Relaxed structures from a DFT study of these cases:
- dimethylbis(methylcyclopentadienyl)hafnium adsorbed on amorphous MoO3 with 4.1 OH per nm² (a model of molybdenum's native oxide)
- the reaction O-H* + Hf(MeCp)2Me2 → O-Hf(MeCp)2Me* + CH4 (Hf(MeCp)2Me2 = dimethylbis(methylcyclopentadienyl)hafnium) on amorphous MoO3 with 4.1 OH per nm² (a model of molybdenum's native oxide)
- the reaction Hf(MeCp)2Me2 → HfC13H17* + CH3* (Hf(MeCp)2Me2 = dimethylbis(methylcyclopentadienyl)hafnium) on amorphous MoO3 with 4.1 OH per nm² (a model of molybdenum's native oxide)
- the reaction Hf(MeCp)2Me2 → Hf(MeCp)2Me* + Me* (Hf(MeCp)2Me2 = dimethylbis(methylcyclopentadienyl)hafnium) on amorphous MoO3 with 4.1 OH per nm² (a model of molybdenum's native oxide)
- the reaction O-H* + Hf(MeCp)2Me2 → O-Hf(MeCp)Me2* + MeCpH (Hf(MeCp)2Me2 = dimethylbis(methylcyclopentadienyl)hafnium) on amorphous MoO3 with 4.1 OH per nm² (a model of molybdenum's native oxide)
- the reaction Hf(MeCp)2Me2 → C14H19Hf* + H* (by C-H scission; Hf(MeCp)2Me2 = dimethylbis(methylcyclopentadienyl)hafnium) on amorphous MoO3 with 4.1 OH per nm² (a model of molybdenum's native oxide)

They can include metastable forms and reference structures, such as a clean host or a free molecule. Learned potentials proposed many of the starting structures, and made any amorphous part.

A slab (C14H26HfMo24O75), relaxed in r2SCAN+rVV10 with the first 43 atoms held:
140
Lattice="13 0 0 -6.5 11.2583 0 0 0 35" pbc="T T F"
O -2.15 4.494 6
O -0.95 9.185 7.229
O 8.567 1.091 7.396
Mo -2.117 4.834 7.626
O -1.539 6.527 7.747
O 6.435 5.624 7.984
O 9.152 5.327 8.115
O -0.499 4.086 8.322
O 10.257 3.019 8.43
O 5.812 8.746 8.506
O 2.169 2.164 8.592
O 3.189 4.625 8.637
Mo -1.074 8.255 8.609
O 0.763 7.199 8.722
Mo 8.962 1.84 8.828
O 2.924 8.847 8.979
O 7.749 3.328 9.081
Mo 7.602 5.463 9.164
O -2.623 8.65 9.317
O 4.824 2.537 9.488
Mo 2.947 3.269 9.6
O 0.022 9.267 9.84
O 9.829 0.616 9.915
O -0.38 1.605 9.937
O 7.693 7.056 9.885
Mo 1.635 8.255 9.87
Mo -0.29 3.282 9.985
O -5.095 9.765 10.029
O 7.378 1.193 10.089
Mo 6.277 8.704 10.109
O -2.503 11.09 10.23
Mo 6.331 2.698 10.397
O 1.331 3.843 10.587
O 6.424 4.612 10.554
O -1.199 6.78 10.633
O 5.244 7.024 10.683
O 5.21 9.742 10.908
Mo -3.538 9.984 10.949
O 9.081 5.018 10.977
O -1.529 3.874 11.064
O 2.178 7.141 11.236
O 3.85 4.557 11.278
O 2.118 9.838 11.312
O 3.033 2.05 11.441
Mo 9.017 0.253 11.621
O 9.061 2.438 11.651
Mo 4.908 5.762 11.89
O -2.672 8.615 11.998
O 5.967 2.444 12.055
Mo 9.67 4.007 12.254
Mo -1.504 7.237 12.256
O 7.235 8.307 12.338
O -4.083 10.899 12.347
O 10.319 0.21 12.662
O 0.144 7.734 12.786
O 7.533 0.526 12.851
O 0.826 2.007 12.997
O -2.164 5.761 12.974
Mo 2.722 1.706 13.121
O 6.124 5.167 13.086
O 3.906 6.678 13.084
Mo 1.965 7.043 13.215
O 11.079 3.063 13.462
O 4.547 0.751 13.621
O 8.575 4.351 13.562
O 1.465 5.552 13.805
O 3.285 3.101 13.869
Mo 6.272 1.188 13.983
Mo 7.156 8.398 14.074
Mo -0.545 2.239 14.249
O -1.925 8.004 14.533
O 2.159 8.144 14.515
O 6.533 2.868 14.63
O 5.718 9.277 14.575
H -2.339 5.387 14.764
O 7.264 6.737 14.812
O -4.455 9.177 14.798
O 2.11 0.778 14.889
Mo 6.819 4.763 14.91
O 11.904 0.739 14.989
H 2.82 9.476 15.024
H -2.27 10.82 14.963
O 3.31 10.302 15.314
O 6.573 0.262 15.351
O 0.055 3.212 15.481
O -2.301 4.838 15.568
O 5.412 5.019 15.786
O -2.485 10.477 15.856
H 8.638 6.848 16.029
O 8.079 4.634 16.141
Mo -2.479 8.464 16.104
Mo 4.874 10.332 16.248
Mo -4.419 11.13 16.432
O -3.578 6.971 16.606
O -6.126 10.634 16.631
O -1.175 8.239 17.128
O 4.844 8.875 17.071
Mo 9.935 4.412 17.184
O 10.407 2.787 17.31
H 10.776 1.213 17.447
H 6.769 2.703 17.416
H 6.919 6.949 17.535
O -3.82 9.455 17.462
O 10.923 0.24 17.582
O 2.353 1.035 17.604
H -0.593 5.214 17.771
H -4.529 8.939 17.87
H 4.63 4.209 17.988
C -1.53 5.312 18.32
C 6.352 2.866 18.399
H -1.76 6.363 18.489
O 8.774 4.58 18.561
C 6.826 6.983 18.611
C 5.232 3.671 18.703
H 4.669 6.56 18.887
H 7.828 0.45 19.172
H 8.926 1.818 19.275
H -1.488 4.779 19.271
C 5.634 6.756 19.325
H -4.09 7.376 19.335
C 6.855 2.304 19.598
C 7.863 7.218 19.557
C 8.024 1.381 19.709
Hf 7.156 4.823 19.763
C 5.032 3.613 20.106
H 8.233 1.133 20.749
C 6.032 2.771 20.652
H 4.246 4.109 20.654
C 5.937 6.82 20.706
C 7.311 7.148 20.856
H 5.235 6.691 21.517
H 8.687 3.394 21.627
C 8.301 4.418 21.642
H 6.16 2.528 21.695
H 9.161 5.091 21.71
H -3.92 7.368 22.048
C 8.001 7.497 22.129
H 7.811 8.546 22.371
H 7.734 4.529 22.572
H 7.647 6.893 22.964

A slab (C13H22HfMo24O75), relaxed in r2SCAN+rVV10 with the first 43 atoms held:
135
Lattice="13 0 0 -6.5 11.2583 0 0 0 35" pbc="T T F"
O -2.151 4.494 6
O -0.95 9.185 7.228
O 8.567 1.091 7.396
Mo -2.117 4.834 7.626
O -1.539 6.527 7.747
O 6.435 5.624 7.984
O 9.152 5.327 8.115
O -0.499 4.087 8.322
O 10.257 3.019 8.429
O 5.813 8.746 8.506
O 2.169 2.164 8.592
O 3.189 4.625 8.637
Mo -1.074 8.255 8.609
O 0.763 7.199 8.722
Mo 8.963 1.84 8.828
O 2.924 8.847 8.979
O 7.749 3.328 9.081
Mo 7.602 5.463 9.164
O -2.623 8.65 9.317
O 4.824 2.537 9.488
Mo 2.947 3.269 9.6
O 0.022 9.267 9.84
O 9.829 0.616 9.915
O -0.38 1.605 9.936
O 7.693 7.056 9.885
Mo 1.635 8.255 9.87
Mo -0.291 3.282 9.985
O -5.095 9.765 10.029
O 7.378 1.193 10.089
Mo 6.277 8.704 10.109
O -2.503 11.09 10.23
Mo 6.331 2.698 10.397
O 1.331 3.843 10.587
O 6.424 4.612 10.554
O -1.199 6.78 10.633
O 5.244 7.024 10.683
O 5.21 9.742 10.908
Mo -3.538 9.984 10.949
O 9.081 5.018 10.977
O -1.529 3.874 11.064
O 2.178 7.141 11.236
O 3.85 4.557 11.278
O 2.118 9.838 11.312
O 3.04 2.049 11.458
Mo 9.035 0.249 11.625
O 9.087 2.446 11.679
Mo 4.908 5.762 11.889
O -2.712 8.584 11.979
O 5.993 2.466 12.062
Mo 9.679 4.032 12.267
Mo -1.517 7.218 12.265
O 7.098 8.286 12.339
O -4.08 10.9 12.347
O 10.342 0.186 12.658
O 0.148 7.73 12.779
O 7.578 0.545 12.872
O -2.121 5.708 12.921
O 0.861 2.008 13.029
Mo 2.769 1.675 13.141
O 6.125 5.138 13.092
O 3.906 6.667 13.077
Mo 1.944 7.051 13.214
O 4.622 0.741 13.538
O 11.096 3.05 13.468
O 8.623 4.372 13.617
O 1.47 5.559 13.829
O 3.345 3.064 13.892
Mo 6.306 1.228 13.977
Mo 7.08 8.385 14.074
Mo -0.537 2.217 14.221
O -1.943 7.889 14.457
O 2.187 8.159 14.5
O 6.53 2.919 14.637
O 5.644 9.205 14.69
O -4.549 9.275 14.659
H -2.168 10.619 14.724
O 7.262 6.719 14.782
O 2.25 0.693 14.891
O 11.96 0.677 14.876
Mo 6.804 4.815 14.906
H 2.838 9.441 15.096
O 6.586 0.324 15.365
O 3.315 10.259 15.436
O 0.016 3.193 15.507
O -2.355 10.32 15.633
H -0.832 4.645 15.799
O 5.405 5.064 15.777
O -1.53 5.287 16.07
Mo -2.361 8.342 16.079
O 8.049 4.623 16.241
Mo 4.907 10.396 16.292
Mo -4.295 10.867 16.343
H 3.565 3.635 16.403
O 10.225 2.885 16.482
H 1.833 3.869 16.643
O -3.484 6.78 16.578
O -6.049 10.671 16.573
Mo 9.921 4.548 16.801
H 8.694 7.072 16.99
O -0.983 8.201 17.015
H 10.725 1.412 17.088
C 2.804 3.913 17.139
H 5.667 2.255 17.212
O -3.766 9.255 17.156
O 4.936 9.089 17.336
O 11.005 0.519 17.431
H 2.996 4.96 17.392
O 2.65 0.754 17.613
H -1.015 10.932 17.737
H -0.148 2.549 17.894
H 0.519 5.274 17.87
C 5.362 2.348 18.245
H 5.217 4.551 18.525
O 9.962 4.692 18.475
Hf 2.897 2.438 18.786
C 0.381 2.618 18.833
C -1.156 11.077 18.807
C 5.124 3.558 18.938
C 0.562 5.206 18.956
C 5.133 1.262 19.124
H -1.99 10.453 19.132
H -0.412 5.524 19.339
H 1.311 5.915 19.31
H -0.256 10.711 19.308
C 0.852 3.82 19.42
H 0.521 0.493 19.469
C 0.738 1.533 19.665
C 4.718 3.228 20.249
C 4.703 1.809 20.357
C 1.551 3.455 20.599
C 1.476 2.042 20.755
H 4.481 3.927 21.035
H 4.46 1.242 21.244
H 2.008 4.146 21.291
H 1.887 1.468 21.571

A slab (C13H22HfMo24O75), relaxed in r2SCAN+rVV10 with the first 43 atoms held:
135
Lattice="13 0 0 -6.5 11.2583 0 0 0 35" pbc="T T F"
O -2.15 4.494 6
O -0.95 9.185 7.229
O 8.567 1.091 7.396
Mo -2.117 4.834 7.626
O -1.539 6.527 7.747
O 6.435 5.624 7.984
O 9.152 5.327 8.115
O -0.499 4.086 8.322
O 10.257 3.019 8.43
O 5.812 8.746 8.506
O 2.169 2.164 8.592
O 3.189 4.625 8.637
Mo -1.074 8.255 8.609
O 0.763 7.199 8.722
Mo 8.962 1.84 8.828
O 2.924 8.847 8.979
O 7.749 3.328 9.081
Mo 7.602 5.463 9.164
O -2.623 8.65 9.317
O 4.824 2.537 9.488
Mo 2.947 3.269 9.6
O 0.022 9.267 9.84
O 9.829 0.616 9.915
O -0.38 1.605 9.937
O 7.693 7.056 9.885
Mo 1.635 8.255 9.87
Mo -0.29 3.282 9.985
O -5.095 9.765 10.029
O 7.378 1.193 10.089
Mo 6.277 8.704 10.109
O -2.503 11.09 10.23
Mo 6.331 2.698 10.397
O 1.331 3.843 10.587
O 6.424 4.612 10.554
O -1.199 6.78 10.633
O 5.244 7.024 10.683
O 5.21 9.742 10.908
Mo -3.538 9.984 10.949
O 9.081 5.018 10.977
O -1.529 3.874 11.064
O 2.178 7.141 11.236
O 3.85 4.557 11.278
O 2.118 9.838 11.312
O 3.041 2.049 11.457
Mo 9.035 0.25 11.624
O 9.088 2.447 11.678
Mo 4.908 5.762 11.889
O -2.711 8.583 11.979
O 5.993 2.466 12.062
Mo 9.68 4.033 12.266
Mo -1.517 7.216 12.265
O 7.098 8.288 12.339
O -4.08 10.9 12.347
O 10.342 0.187 12.658
O 0.147 7.729 12.78
O 7.579 0.546 12.873
O -2.121 5.705 12.92
O 0.86 2.005 13.026
Mo 2.769 1.676 13.141
O 6.125 5.139 13.092
O 3.906 6.667 13.077
Mo 1.944 7.051 13.214
O 4.621 0.745 13.539
O 11.095 3.047 13.467
O 8.622 4.371 13.616
O 1.47 5.56 13.83
O 3.34 3.068 13.892
Mo 6.307 1.229 13.978
Mo 7.082 8.384 14.075
Mo -0.537 2.214 14.218
O -1.946 7.886 14.458
O 2.186 8.161 14.499
O 6.533 2.919 14.636
O 5.645 9.198 14.695
O -4.55 9.279 14.659
H -2.169 10.62 14.721
O 7.274 6.717 14.778
O 2.25 0.696 14.891
O 11.962 0.675 14.877
Mo 6.813 4.816 14.905
H 2.839 9.441 15.099
O 6.585 0.325 15.366
O 3.318 10.257 15.439
O 0.018 3.192 15.502
O -2.356 10.322 15.631
H -0.828 4.646 15.799
O 5.414 5.066 15.778
O -1.524 5.288 16.076
Mo -2.359 8.344 16.081
O 8.058 4.622 16.24
Mo 4.91 10.394 16.296
Mo -4.294 10.868 16.342
H 3.558 3.651 16.41
O 10.233 2.884 16.486
H 1.825 3.885 16.645
O -3.477 6.782 16.59
O -6.047 10.669 16.575
Mo 9.927 4.547 16.805
H 8.709 7.076 17.018
O -0.976 8.207 17.011
H 10.73 1.412 17.09
C 2.795 3.925 17.145
H 5.66 2.267 17.223
O -3.764 9.257 17.157
O 4.938 9.089 17.342
O 11.009 0.519 17.434
H 2.987 4.969 17.406
O 2.649 0.758 17.611
H -1.049 10.939 17.743
H -0.155 2.58 17.875
H 0.53 5.301 17.899
C 5.35 2.358 18.255
H 5.199 4.56 18.537
O 9.964 4.69 18.48
Hf 2.884 2.442 18.786
C 0.367 2.631 18.82
C -1.162 11.088 18.815
C 5.107 3.568 18.948
C 0.559 5.216 18.984
C 5.12 1.271 19.133
H -1.98 10.457 19.167
H -0.245 10.734 19.293
H 0.492 0.495 19.422
C 0.84 3.821 19.429
H -0.419 5.53 19.361
H 1.305 5.916 19.36
C 0.714 1.53 19.636
C 4.695 3.236 20.257
C 4.683 1.817 20.365
C 1.528 3.433 20.607
C 1.447 2.018 20.738
H 4.453 3.934 21.043
H 4.437 1.248 21.25
H 1.983 4.111 21.313
H 1.85 1.43 21.548

A slab (C14H26HfMo24O75), relaxed in r2SCAN+rVV10 with the first 43 atoms held:
140
Lattice="13 0 0 -6.5 11.2583 0 0 0 35" pbc="T T F"
O -2.151 4.494 6
O -0.95 9.185 7.228
O 8.567 1.091 7.396
Mo -2.117 4.834 7.626
O -1.539 6.527 7.747
O 6.435 5.624 7.984
O 9.152 5.327 8.115
O -0.499 4.087 8.322
O 10.257 3.019 8.429
O 5.813 8.746 8.506
O 2.169 2.164 8.592
O 3.189 4.625 8.637
Mo -1.074 8.255 8.609
O 0.763 7.199 8.722
Mo 8.963 1.84 8.828
O 2.924 8.847 8.979
O 7.749 3.328 9.081
Mo 7.602 5.463 9.164
O -2.623 8.65 9.317
O 4.824 2.537 9.488
Mo 2.947 3.269 9.6
O 0.022 9.267 9.84
O 9.829 0.616 9.915
O -0.38 1.605 9.936
O 7.693 7.056 9.885
Mo 1.635 8.255 9.87
Mo -0.291 3.282 9.985
O -5.095 9.765 10.029
O 7.378 1.193 10.089
Mo 6.277 8.704 10.109
O -2.503 11.09 10.23
Mo 6.331 2.698 10.397
O 1.331 3.843 10.587
O 6.424 4.612 10.554
O -1.199 6.78 10.633
O 5.244 7.024 10.683
O 5.21 9.742 10.908
Mo -3.538 9.984 10.949
O 9.081 5.018 10.977
O -1.529 3.874 11.064
O 2.178 7.141 11.236
O 3.85 4.557 11.278
O 2.118 9.838 11.312
O 3.046 2.059 11.447
Mo 9.042 0.25 11.625
O 9.113 2.448 11.697
Mo 4.918 5.753 11.886
O 5.962 2.41 12.047
O -2.695 8.599 11.976
Mo 9.687 4.046 12.266
Mo -1.505 7.233 12.26
O 7.247 8.273 12.434
O -4.094 10.89 12.354
O 10.359 0.196 12.656
O 0.157 7.737 12.783
O 7.596 0.517 12.857
O -2.126 5.735 12.935
O 0.829 1.942 13.03
Mo 2.799 1.679 13.125
O 6.124 5.221 13.137
O 3.831 6.67 13.088
Mo 1.935 6.934 13.146
O 11.129 3.07 13.528
O 1.415 5.386 13.488
O 4.516 0.745 13.626
O 8.619 4.381 13.599
O 3.235 3.101 13.907
Mo 6.304 1.149 13.985
Mo -0.515 2.207 14.238
Mo 7.094 8.382 14.155
O -1.942 8.004 14.449
O 6.625 2.781 14.595
O 5.636 9.31 14.566
O 1.996 7.939 14.709
H 2.174 8.899 14.801
O 11.944 0.645 14.946
Mo 6.794 4.734 14.893
O 7.169 6.744 14.939
O -4.539 9.186 14.934
H -2.201 10.752 14.93
O 2.148 0.73 14.951
O 3.091 10.389 15.24
O 6.531 0.141 15.318
O 0.111 3.165 15.492
O -2.428 10.387 15.816
H -0.87 4.609 15.908
O 5.431 4.766 15.856
H 3.671 7.317 15.92
H 2.973 5.127 16.019
H 8.545 6.84 16.02
Mo 4.606 10.429 15.968
O -1.603 5.223 16.119
Mo -2.452 8.342 16.059
O 8.185 4.549 16.232
Mo -4.247 11.07 16.449
O -3.597 6.888 16.501
H 5.255 6.901 16.706
H 0.729 6.409 16.808
C 4.339 7.493 16.763
O 10.313 2.778 16.872
Mo 9.89 4.453 16.939
O 4.624 8.837 16.865
O -6.07 10.622 16.916
C 2.544 5.124 17.009
O -1.118 8.083 17.032
H 10.713 1.274 17.29
O 10.977 0.315 17.433
C 1.356 5.775 17.417
O -3.686 9.374 17.486
O 2.603 0.961 17.605
H -6.426 11.174 17.632
H 1.399 8.638 17.651
H -4.378 8.842 17.897
H 6.827 7.916 17.959
H 3.968 3.834 18.128
C 3.07 4.433 18.123
H 6.969 6.167 18.21
O 9.809 4.862 18.579
C 1.877 8.59 18.637
Hf 3.241 6.828 18.698
C 6.856 7.127 18.718
C 1.12 5.474 18.781
H 2.427 9.524 18.795
H -0.553 6.757 19.145
C 2.192 4.65 19.216
H 7.751 7.258 19.334
H 1.057 8.576 19.363
H 5.054 9.332 19.513
H -0.799 5.087 19.631
C -0.062 5.893 19.59
C 5.628 7.18 19.569
C 4.887 8.34 19.908
H 2.301 4.235 20.208
H 5.373 5.065 20.204
C 5.038 6.091 20.252
H 0.213 6.137 20.618
C 3.874 7.979 20.823
C 3.958 6.585 21.035
H 3.143 8.647 21.251
H 3.332 6.003 21.693

A slab (C14H26HfMo24O75), relaxed in r2SCAN+rVV10 with the first 43 atoms held:
140
Lattice="13 0 0 -6.5 11.2583 0 0 0 35" pbc="T T F"
O -2.151 4.494 6
O -0.95 9.185 7.228
O 8.567 1.091 7.396
Mo -2.117 4.834 7.626
O -1.539 6.527 7.747
O 6.435 5.624 7.984
O 9.152 5.327 8.115
O -0.499 4.087 8.322
O 10.257 3.019 8.429
O 5.813 8.746 8.506
O 2.169 2.164 8.592
O 3.189 4.625 8.637
Mo -1.074 8.255 8.609
O 0.763 7.199 8.722
Mo 8.963 1.84 8.828
O 2.924 8.847 8.979
O 7.749 3.328 9.081
Mo 7.602 5.463 9.164
O -2.623 8.65 9.317
O 4.824 2.537 9.488
Mo 2.947 3.269 9.6
O 0.022 9.267 9.84
O 9.829 0.616 9.915
O -0.38 1.605 9.936
O 7.693 7.056 9.885
Mo 1.635 8.255 9.87
Mo -0.291 3.282 9.985
O -5.095 9.765 10.029
O 7.378 1.193 10.089
Mo 6.277 8.704 10.109
O -2.503 11.09 10.23
Mo 6.331 2.698 10.397
O 1.331 3.843 10.587
O 6.424 4.612 10.554
O -1.199 6.78 10.633
O 5.244 7.024 10.683
O 5.21 9.742 10.908
Mo -3.538 9.984 10.949
O 9.081 5.018 10.977
O -1.529 3.874 11.064
O 2.178 7.141 11.236
O 3.85 4.557 11.278
O 2.118 9.838 11.312
O 3.057 2.059 11.453
Mo 9.043 0.242 11.625
O 9.122 2.448 11.702
Mo 4.875 5.784 11.917
O -2.721 8.592 11.97
O 5.963 2.413 12.05
Mo 9.683 4.048 12.268
Mo -1.529 7.222 12.258
O 7.217 8.304 12.449
O -4.086 10.897 12.359
O 10.351 0.187 12.665
O 7.575 0.521 12.842
O 0.091 7.74 12.845
O -2.135 5.713 12.938
O 0.857 1.955 13.047
Mo 2.801 1.678 13.119
O 6.118 5.17 13.074
O 3.85 6.626 13.138
Mo 1.852 6.844 13.148
O 11.132 3.058 13.536
O 4.516 0.737 13.637
O 8.6 4.375 13.597
O 1.334 5.311 13.571
O 3.274 3.09 13.9
Mo 6.302 1.141 13.987
Mo 7.053 8.407 14.168
Mo -0.505 2.218 14.254
O -2.037 7.991 14.453
O 6.623 2.754 14.635
O 2.048 8.021 14.631
O 5.584 9.315 14.574
H 1.316 8.623 14.825
Mo 6.794 4.752 14.881
O 7.152 6.753 14.926
H -2.224 10.739 14.931
O 2.14 0.746 14.98
O 11.982 0.653 14.952
O -4.596 9.218 14.954
O 6.55 0.11 15.297
O 3.05 10.61 15.308
O 0.087 3.176 15.524
O 5.403 4.807 15.798
O -2.444 10.378 15.82
H -0.904 4.611 15.912
H 3.488 7.341 15.965
Mo 4.565 10.461 15.971
H 2.952 5.094 16.064
O -1.644 5.215 16.135
H 8.51 6.845 16.053
Mo -2.483 8.332 16.077
O 8.156 4.537 16.237
O -3.639 6.896 16.544
Mo -4.253 11.082 16.47
H 5.128 6.913 16.648
H 0.695 6.352 16.836
C 4.219 7.51 16.755
O 4.51 8.849 16.827
O 10.276 2.762 16.895
O -6.046 10.615 16.943
Mo 9.861 4.432 16.956
O -1.113 8.063 16.997
C 2.525 5.093 17.055
H 10.765 1.253 17.362
O 11.082 0.316 17.489
C 1.33 5.736 17.455
O -3.682 9.382 17.506
O 2.619 0.967 17.624
H 6.522 11.194 17.601
H 1.313 8.609 17.73
H 6.769 7.935 17.897
H -4.381 8.862 17.92
H 6.901 6.183 18.136
H 3.963 3.835 18.191
C 3.058 4.424 18.178
O 9.778 4.848 18.595
Hf 3.203 6.828 18.725
C 6.809 7.142 18.651
C 1.809 8.566 18.707
C 1.096 5.45 18.823
H 2.351 9.507 18.852
H -0.594 6.717 19.167
H 7.721 7.259 19.246
C 2.179 4.647 19.269
C 5.604 7.199 19.533
H 1.005 8.544 19.45
H 5.019 9.348 19.47
C -0.095 5.862 19.622
H -0.822 5.048 19.668
C 4.867 8.36 19.88
H 5.378 5.09 20.198
C 5.038 6.114 20.243
H 2.291 4.245 20.266
H 0.174 6.12 20.649
C 3.879 8.003 20.823
C 3.975 6.611 21.046
H 3.155 8.671 21.263
H 3.367 6.032 21.724

A slab (C14H26HfMo24O75), relaxed in r2SCAN+rVV10 with the first 43 atoms held:
140
Lattice="13 0 0 -6.5 11.2583 0 0 0 35" pbc="T T F"
O -2.15 4.494 6
O -0.95 9.185 7.229
O 8.567 1.091 7.396
Mo -2.117 4.834 7.626
O -1.539 6.527 7.747
O 6.435 5.624 7.984
O 9.152 5.327 8.115
O -0.499 4.086 8.322
O 10.257 3.019 8.43
O 5.812 8.746 8.506
O 2.169 2.164 8.592
O 3.189 4.625 8.637
Mo -1.074 8.255 8.609
O 0.763 7.199 8.722
Mo 8.962 1.84 8.828
O 2.924 8.847 8.979
O 7.749 3.328 9.081
Mo 7.602 5.463 9.164
O -2.623 8.65 9.317
O 4.824 2.537 9.488
Mo 2.947 3.269 9.6
O 0.022 9.267 9.84
O 9.829 0.616 9.915
O -0.38 1.605 9.937
O 7.693 7.056 9.885
Mo 1.635 8.255 9.87
Mo -0.29 3.282 9.985
O -5.095 9.765 10.029
O 7.378 1.193 10.089
Mo 6.277 8.704 10.109
O -2.503 11.09 10.23
Mo 6.331 2.698 10.397
O 1.331 3.843 10.587
O 6.424 4.612 10.554
O -1.199 6.78 10.633
O 5.244 7.024 10.683
O 5.21 9.742 10.908
Mo -3.538 9.984 10.949
O 9.081 5.018 10.977
O -1.529 3.874 11.064
O 2.178 7.141 11.236
O 3.85 4.557 11.278
O 2.118 9.838 11.312
O 3.056 2.059 11.453
Mo 9.042 0.243 11.625
O 9.121 2.448 11.702
Mo 4.876 5.784 11.917
O -2.722 8.59 11.968
O 5.962 2.413 12.05
Mo 9.683 4.049 12.268
Mo -1.529 7.222 12.258
O -4.086 10.897 12.36
O 7.214 8.303 12.45
O 10.35 0.187 12.665
O 7.574 0.521 12.842
O 0.091 7.742 12.843
O -2.134 5.713 12.938
O 0.854 1.954 13.043
Mo 2.798 1.678 13.119
O 6.116 5.169 13.077
O 3.854 6.632 13.136
Mo 1.857 6.854 13.15
O 11.13 3.057 13.537
O 4.515 0.738 13.638
O 8.598 4.376 13.596
O 1.341 5.326 13.592
O 3.269 3.089 13.902
Mo 6.302 1.143 13.987
Mo 7.051 8.407 14.168
Mo -0.506 2.215 14.253
O -2.039 7.996 14.445
O 6.622 2.755 14.635
O 2.054 8.054 14.616
O 5.579 9.311 14.577
H 1.318 8.65 14.808
Mo 6.795 4.753 14.883
O 7.15 6.755 14.928
H -2.227 10.747 14.926
O 11.984 0.649 14.952
O 2.134 0.745 14.978
O -4.597 9.219 14.953
O 6.549 0.111 15.297
O 3.044 10.63 15.314
O 0.092 3.175 15.519
O 5.407 4.81 15.807
O -2.446 10.383 15.815
H -0.893 4.614 15.907
H 3.383 7.356 16.038
Mo 4.56 10.458 15.968
O -1.632 5.217 16.133
H 8.518 6.846 16.054
Mo -2.478 8.338 16.071
O 8.165 4.539 16.232
H 2.988 5.021 16.232
O -3.628 6.897 16.54
Mo -4.257 11.08 16.467
H 5.038 6.892 16.658
C 4.152 7.519 16.793
O 4.483 8.848 16.826
O 10.286 2.76 16.877
Mo 9.871 4.43 16.947
H 0.743 6.36 16.886
O -6.047 10.606 16.941
O -1.101 8.075 16.984
C 2.536 5.073 17.211
H 10.78 1.249 17.359
O 11.092 0.311 17.491
O -3.679 9.382 17.503
O 2.612 0.967 17.621
C 1.348 5.76 17.551
H 6.513 11.188 17.592
H 6.772 7.909 17.829
H -4.378 8.86 17.914
H 1.176 8.607 17.99
H 6.871 6.158 18.082
H 3.917 3.84 18.442
C 3.029 4.451 18.378
O 9.789 4.837 18.588
C 6.823 7.124 18.59
Hf 3.221 6.87 18.817
C 1.075 5.549 18.924
C 1.825 8.606 18.872
H 2.396 9.542 18.877
H 7.761 7.223 19.147
H -0.544 6.918 19.218
C 2.131 4.75 19.438
H 5.1 9.375 19.435
C 5.657 7.219 19.519
H -0.909 5.254 19.649
C -0.129 6.019 19.671
H 1.161 8.641 19.742
C 4.951 8.398 19.871
H 5.432 5.129 20.241
C 5.107 6.158 20.276
H 2.209 4.395 20.455
H 0.101 6.228 20.717
C 3.999 8.076 20.862
C 4.084 6.687 21.111
H 3.306 8.764 21.318
H 3.498 6.132 21.826
